Simulation summary

compound; symmetry; system; method; result; lab value
TlSe-type InTe; -; -; r2SCAN+rVV10; "density 6.28 g/cm³; energy above competing phases 67 meV/atom; cohesive energy 2.95 eV/atom; states at Fermi level 0.02 per eV per atom"; density = 6.29 g/cm³ (tetragonal)
PbNbS2; P-6m2, No. 187; -; r2SCAN; "phonon-limited resistivity at 300 K along the best direction 16.48 μΩ cm; ratio of the highest to the lowest resistivity by direction 3.15; phonon-limited resistivity at 77 K by Ziman's formula in r2SCAN 3.78 μΩ cm; rise of the phonon-limited resistivity with temperature at 300 K in r2SCAN 0.37 % per K; Drude lifetime of the electrons at 300 K in r2SCAN 12.9 fs; plasma energy in r2SCAN 4.22 eV"; -
Mg2Zr2S5; P-3m1; wavelength: 633, thickness: 10; PBE; "chroma C* 17; share of sunlight that a flat surface absorbs 71 %; share of daylight that a film 10 nm thick passes 75 %; width of the hyperbolic range of photon energy 0.22 eV"; -
BrCl; Aem2, No. 39; -; r2SCAN; formation energy -0.06 eV per atom; -
Pt2Al3; P-3m1; -; PBEsol; "phonon-limited resistivity at 300 K along the best direction 5.23 μΩ cm; ratio of the highest to the lowest resistivity by direction 1.77; phonon-limited resistivity at 77 K by Ziman's formula 0.81 μΩ cm; rise of the phonon-limited resistivity with temperature at 300 K 0.39 % per K; Drude lifetime of the electrons at 300 K 27.1 fs; plasma energy in PBEsol 5.44 eV"; -
CuSe3Cl; C2/m, No. 12; -; r2SCAN+rVV10; calculated band gap 0.96 eV; -
LiCdInS2; P3m1, No. 156; -; HSE06; formation energy -0.75 eV per atom; -
Cd2PI; Pmc21, No. 26; -; HSE06; calculated least direct gap 2.17 eV; -